{"formula": "monoclinic GaKH3BP2O10", "sg": "C2/c, no. 15", "xc": "r²SCAN", "H–O nearest-neighbor distance [Å]": 0.97, "B–O nearest-neighbor distance [Å]": 1.46, "P–O nearest-neighbor distance [Å]": 1.52, "Ga–O nearest-neighbor distance [Å]": 1.94, "K–O nearest-neighbor distance [Å]": 2.65}
{"formula": "cubic Rh7Fe9", "sg": "Pm-3m, no. 221", "xc": "r²SCAN", "minimum Fe–Fe interatomic distance [Å]": 2.55, "Fe–Rh nearest-neighbor distance [Å]": 2.57}
{"formula": "rhombohedral FeLa6NaI12", "sg": "R-3, no. 148", "xc": "r2SCAN+rVV10", "La–Fe nearest-neighbor distance [Å]": 2.85, "Na–I nearest-neighbor distance [Å]": 3.18, "La–I nearest-neighbor distance [Å]": 3.22}
{"formula": "monoclinic Rb5SbO5", "sg": "C2, no. 5", "xc": "r²SCAN", "Sb–O nearest-neighbor distance [Å]": 1.93, "Rb–O nearest-neighbor distance [Å]": 2.69}
{"formula": "monoclinic Ga3V4Nb2N3", "sg": "C2/c, no. 15", "xc": "r²SCAN", "V–N nearest-neighbor distance [Å]": 1.98, "Nb–N nearest-neighbor distance [Å]": 2.18, "minimum Ga–Ga interatomic distance [Å]": 2.63}
{"formula": "rhombohedral K2SnN6H12", "sg": "R-3, no. 148", "xc": "r²SCAN", "N–H nearest-neighbor distance [Å]": 1.02, "Sn–N nearest-neighbor distance [Å]": 2.19, "K–N nearest-neighbor distance [Å]": 2.85}
{"formula": "tetragonal SnGaSe2", "sg": "I4/mcm, no. 140", "xc": "r2SCAN+rVV10", "Ga–Se nearest-neighbor distance [Å]": 2.44, "Sn–Se nearest-neighbor distance [Å]": 3.03}
{"formula": "tetragonal Fe(BC4N4)2·2H2O", "sg": "I-42d, no. 122", "xc": "r2SCAN+rVV10", "O–H nearest-neighbor distance [Å]": 0.98, "C–N nearest-neighbor distance [Å]": 1.15, "B–C nearest-neighbor distance [Å]": 1.58, "Fe–O nearest-neighbor distance [Å]": 2.04}
{"formula": "rhombohedral ZrY3K3Se8", "sg": "R-3m, no. 166", "xc": "r2SCAN+rVV10", "Zr–Se nearest-neighbor distance [Å]": 2.73, "Y–Se nearest-neighbor distance [Å]": 2.85, "K–Se nearest-neighbor distance [Å]": 3.26}
{"formula": "LaRhGa2", "sg": "Cmmm", "xc": "r²SCAN", "Rh–Ga nearest-neighbor distance [Å]": 2.53, "La–Rh nearest-neighbor distance [Å]": 3.25}
{"formula": "Ba2Au5Zn5", "sg": "Pmmm", "xc": "r²SCAN", "Au–Zn nearest-neighbor distance [Å]": 2.67, "minimum Au–Au interatomic distance [Å]": 2.86, "Ba–Au nearest-neighbor distance [Å]": 3.29}
{"formula": "cubic TcLiF6", "sg": "Fm-3m, no. 225", "xc": "r²SCAN", "Tc–F nearest-neighbor distance [Å]": 1.87, "Li–F nearest-neighbor distance [Å]": 2.00}
{"formula": "orthorhombic ZrMgSb2", "sg": "Imm2, no. 44", "xc": "r2SCAN+rVV10", "Mg–Sb nearest-neighbor distance [Å]": 2.91, "Zr–Sb nearest-neighbor distance [Å]": 2.91}
{"formula": "Li2YbNb2O7", "sg": "Imm2", "xc": "r²SCAN", "Nb–O nearest-neighbor distance [Å]": 1.87, "Li–O nearest-neighbor distance [Å]": 2.03, "Yb–O nearest-neighbor distance [Å]": 2.44}
{"formula": "ZnCoGe2O6", "sg": "P-1", "xc": "r2SCAN+U", "Ge–O nearest-neighbor distance [Å]": 1.72, "Zn–O nearest-neighbor distance [Å]": 1.98, "Co–O nearest-neighbor distance [Å]": 2.07}
{"formula": "MnNbCl6", "sg": "C2/c", "xc": "r2SCAN+U+rVV10", "Nb–Cl nearest-neighbor distance [Å]": 2.39, "Mn–Cl nearest-neighbor distance [Å]": 2.48}
{"formula": "rhombohedral HoTl2RbBr6", "sg": "R3, no. 146", "xc": "r2SCAN+rVV10", "Ho–Br nearest-neighbor distance [Å]": 2.77, "Tl–Br nearest-neighbor distance [Å]": 3.25, "Rb–Br nearest-neighbor distance [Å]": 3.27}
{"formula": "monoclinic barium cuprate (BaCuO2)", "sg": "C2/m, no. 12", "xc": "r2SCAN+U", "Cu–O nearest-neighbor distance [Å]": 1.73, "Ba–O nearest-neighbor distance [Å]": 2.67}
{"formula": "ScZrRuCu", "sg": "F-43m", "xc": "r²SCAN", "Sc–Cu nearest-neighbor distance [Å]": 2.81, "Sc–Ru nearest-neighbor distance [Å]": 2.81, "Zr–Ru nearest-neighbor distance [Å]": 2.81}
{"formula": "cubic TiFe2Si", "sg": "Fm-3m, no. 225", "xc": "r²SCAN", "Fe–Si nearest-neighbor distance [Å]": 2.44, "Fe–Ti nearest-neighbor distance [Å]": 2.44}
{"formula": "triclinic BaTe4Cl6", "sg": "P-1, no. 2", "xc": "r2SCAN+rVV10", "Te–Cl nearest-neighbor distance [Å]": 2.51, "minimum Te–Te interatomic distance [Å]": 2.74, "Ba–Cl nearest-neighbor distance [Å]": 2.97}
{"formula": "rhombohedral germanium telluride (GeTe)", "sg": "R-3m, no. 166", "xc": "r2SCAN+rVV10", "Ge–Te nearest-neighbor distance [Å]": 2.75}
{"formula": "tetragonal YCaON", "sg": "P4/mmm, no. 123", "xc": "r²SCAN", "Ca–O nearest-neighbor distance [Å]": 2.42, "Y–N nearest-neighbor distance [Å]": 2.42}
{"formula": "trigonal PaRb2Cl6", "sg": "P-3m1, no. 164", "xc": "r2SCAN+rVV10", "Pa–Cl nearest-neighbor distance [Å]": 2.64, "Rb–Cl nearest-neighbor distance [Å]": 3.50}
{"formula": "orthorhombic Ag3Ba2P4", "sg": "Ibam, no. 72", "xc": "r²SCAN", "minimum P–P interatomic distance [Å]": 2.19, "Ag–P nearest-neighbor distance [Å]": 2.56, "Ba–P nearest-neighbor distance [Å]": 3.33}
{"formula": "orthorhombic GaCa3Ge2", "sg": "Pnma, no. 62", "xc": "r²SCAN", "Ga–Ge nearest-neighbor distance [Å]": 2.55, "Ca–Ga nearest-neighbor distance [Å]": 2.95, "Ca–Ge nearest-neighbor distance [Å]": 3.01}
{"formula": "monoclinic Ho2DyRb3O6", "sg": "C2/m, no. 12", "xc": "r²SCAN", "Ho–O nearest-neighbor distance [Å]": 2.30, "Dy–O nearest-neighbor distance [Å]": 2.31, "Rb–O nearest-neighbor distance [Å]": 2.90}
{"formula": "monoclinic PuBa2PoO6", "sg": "C2/m, no. 12", "xc": "r²SCAN", "Pu–O nearest-neighbor distance [Å]": 2.22, "Po–O nearest-neighbor distance [Å]": 2.24, "Ba–O nearest-neighbor distance [Å]": 2.70}
{"formula": "monoclinic C18H8N5S2", "sg": "P2_1/m, no. 11", "xc": "r2SCAN+rVV10", "C–H nearest-neighbor distance [Å]": 1.08, "C–N nearest-neighbor distance [Å]": 1.16, "minimum C–C interatomic distance [Å]": 1.36, "N–S nearest-neighbor distance [Å]": 1.61}
{"formula": "monoclinic PaSr2Na3Se6", "sg": "C2/m, no. 12", "xc": "r2SCAN+rVV10", "Pa–Se nearest-neighbor distance [Å]": 2.78, "Na–Se nearest-neighbor distance [Å]": 2.97, "Sr–Se nearest-neighbor distance [Å]": 3.06}
{"formula": "Li2RuBr6", "sg": "P-31m", "xc": "r2SCAN+rVV10", "Ru–Br nearest-neighbor distance [Å]": 2.50, "Li–Br nearest-neighbor distance [Å]": 2.67}
{"formula": "orthorhombic CaBaF5", "sg": "Pmmm, no. 47", "xc": "r²SCAN", "minimum F–F interatomic distance [Å]": 1.99, "Ca–F nearest-neighbor distance [Å]": 2.29, "Ba–F nearest-neighbor distance [Å]": 2.68}